First-principles data

Formula  Space group  Case  Theory  Remark  Result  measured
orthorhombic copper germanide  -  (001) in-plane biaxial strain of +0.75%  GGA-PBEsol  -  volume per atom 12.3 Å^3/atom  -
Zn4Se2STe  Pm  -  r2SCAN+rVV10  -  formation energy per atom -0.59 eV per atom  -
ScGaAl3As5  Imm2  -  SevenNet-0 (machine-learned potential)  -  modulus of rigidity (Hill average) 21.51 GPa; Hill-averaged Young's modulus 58.10 GPa; isotropic Poisson ratio (VRH) 0.351; vL (polycrystal) 4.919 km/s; polycrystalline transverse sound velocity 2.358 km/s; Debye temperature derived from elastic moduli 271.9 K  -
Cu5Ge  Cmmm  cell parameters taken from Cu5Si  GGA-PBEsol  -  electronic density of states near the Fermi level (within about 0.2 eV) 0.299 states/eV per atom  -
KAg3ZrSe4  P-43m  -  AM05  -  volume per atom 29.5 Å^3/atom  -
ordered CaZn0.5Cd1.5GaAl  C2  -  N12  -  electronic density of states near the Fermi level (within about 0.2 eV) 0.318 states/eV per atom  -
Ni9CdIn2  P-3m1  -  MACE-MPA-0 (machine-learned potential)  -  frequency of the lowest Γ-point optical mode (negative values denote imaginary frequencies) 76.09 cm⁻¹  -
Cu2HgGeTe2SSe  Cm  -  PET-MAD-S 1.6 (machine-learned potential)  -  modulus of rigidity (Hill average) 20.91 GPa; Hill-averaged Young's modulus 55.72 GPa; highest phonon frequency at q = 0 for the cell used in the calculation 301.0 cm⁻¹; ΔE_mix vs. Cm Cu2HgGeS3Se and Cm Cu2HgGeTe3Se 23.71 meV/atom; isotropic Poisson ratio (VRH) 0.333; vL (polycrystal) 3.623 km/s  -
YGa2AlN4  Pm  -  rMS-RPBEl  -  orientationally averaged effective hole mass (harmonic average) 1.680 m0  -
aluminum nitride  R3m  -  N12  -  formation energy per atom -1.25 eV per atom  AlN (P63mc): formation enthalpy -318 kJ/mol (298.15 K)
Li3As  Fm-3m  -  N12-SX  -  calculated band gap 1.58 eV  -
Sn2Pt2S4Te3Se  Cm  -  rVV10  -  bulk elastic modulus 37 GPa  -
MgLaCuP2  P3m1  -  PET-OMAD-S (machine-learned potential)  -  c44 35.05 GPa; isotropic Poisson ratio (VRH) 0.303; vL (polycrystal) 5.078 km/s; polycrystalline transverse sound velocity 2.699 km/s; Debye temperature derived from elastic moduli 331.2 K  -
BaAg2P4  Fddd  -  r2SCAN+rVV10  -  formation energy per atom -0.36 eV per atom  -
BaIrSiO6  P312  +1% uniaxial strain parallel to [11-20]  r²SCAN  -  magnetization M 0.32 Bohr magnetons per atom  -
ordered CuIn0.2Al0.8  P4/mmm  -  r2SCAN+SOC  -  electronic density of states near the Fermi level (within about 0.2 eV) 0.260 states/eV per atom  -
RbBrF  I4/mmm  -  PET-MAD-S 1.6 (machine-learned potential)  -  volume per atom 26.7 Å^3/atom  -
ZnPtSb  F-43m  -  GGA-PBEsol  -  bulk elastic modulus 123 GPa  -
Zr3Ir2In3  P-62m  -  r²SCAN  -  density 10.31 g/cm³; mean nearest-neighbor separation 2.850 Å; lattice parameter a 7.498 Å; unit-cell edge length c 3.317 Å; mean distance d_avg of the 12 nearest atoms from the Zr site 3.065 Å  -
ZnScAsSe  R3m  -  GGA-PBEsol  -  Debye temperature derived from elastic moduli 189.4 K  -
MgMn2P2  P-3m1  -  PBEsol+DMFT  -  maximum PM-phase persistent d-shell moment 1.174 Bohr magnetons; maximum instantaneous local moment of a d shell 2.224 Bohr magnetons; ratio of the quasiparticle effective mass to the band mass 2.383  -
rocksalt strontium oxide  Fm-3m  at 4 GPa  r²SCAN  -  calculated band gap 3.80 eV  SrO (Fm-3m) at ambient pressure: band gap 5.8 eV
ordered Mg0.5Hg0.5O  R-3m  -  LDA  without LO-TO splitting  highest optical phonon frequency at Γ 684 cm⁻¹  -
ZrV5Ga2N2  Amm2  -  r²SCAN  -  electronic density of states near the Fermi level (within about 0.4 eV) 0.745 states/eV per atom; highest phonon frequency at q = 0 for the cell used in the calculation 612.6 cm⁻¹; ΔE_mix vs. Cmcm Zr3GaN and Cmcm V3GaN 58.02 meV/atom  -
BaNiO2  Cmcm  -  GGA-PBEsol  -  calculated band gap 0.34 eV  -
Li2ScO2F  P-3m1  -  TASK  -  calculated band gap 5.43 eV  -
Ba2ZrPdO6  Fm-3m  -  PET-OMAD-S (machine-learned potential)  -  vL (polycrystal) 6.346 km/s; polycrystalline transverse sound velocity 3.614 km/s; Debye temperature derived from elastic moduli 502.2 K  -
Y2FeZnO6  R-3  cell parameters taken from La2FeZnO6  r²SCAN  -  electronic density of states near the Fermi level (within about 0.2 eV) 0.182 states/eV per atom; spin polarization P close to the Fermi level 100 %; largest single-site spin moment (m_max) 3.491 Bohr magnetons  -
Zr2PdZn3In2  P-4m2  -  LDA  -  electronic density of states near the Fermi level (within about 0.2 eV) 0.438 states/eV per atom  -
Zr5Al  Cmmm  -  GGA-PBEsol  -  polycrystalline transverse sound velocity 2.368 km/s; Debye temperature derived from elastic moduli 286.9 K  -
Mo3Ir  Pm-3n  +1% uniaxial strain along [111]  HSE  -  volume per atom 15.1 Å^3/atom  -
MgLaZn  P-62m  -  HSE  -  volume per atom 25.8 Å^3/atom  -